According to r2SCAN+rVV10, TlVO<sub>3</sub> (space group #57) has a magnetic moment of 0.0 μB per atom.
According to r2SCAN meta-GGA, NiGe (space group #198) has a density of 8.55 g cm⁻³, an E<sub>coh</sub> of 4.35 eV per atom and a N(E<sub>F</sub>) of 0.244 per eV per atom.